Simulation summary

PW91 gives the CuAs₂(100) surface in No. 58 (9.5 Å thick film) (remark: doubtful: it includes the strain energy of another functional's geometry) a surface energy γ of 0.88 J/m^2.

PBE+D3(BJ) predicts that F substituting for O (next to 6 Mg) in Mg3Zn2O5 in R-3m (20% F) (remark: doubtful) has a total spin magnetic moment of the cell of 0.100 μ_B and a maximum local spin moment of 0.025 μ_B.

MS2 gives BaMoP₂O₈ in No. 12 a magnetic moment of 0.17 μB/atom.

DFT-LDA gives a sheet of GeI2 in R-3m (1 layer) a CBM depth below vacuum of 3.84 eV.

GGA-PBEsol predicts that Li2SrNb2O7 in Cmcm has an E_form of -2.80 eV atom⁻¹.

r²SCAN+rVV10 predicts that a neutral Si vacancy (site 2 of 2) in Ge2SiN4 in Pm (42-atom cell) has a total spin magnetic moment of the cell of 4 μ_B and a maximum local spin moment of 0.774 μ_B.

DFT-LDA predicts that a sheet of Cd₂HgCl₆ has a CBM depth below vacuum of 5.14 eV.

GGA-PBEsol gives Li₂TaNbO₆ in No. 12 an average bond length from Ta to its 6 closest atoms of 1.990 Å.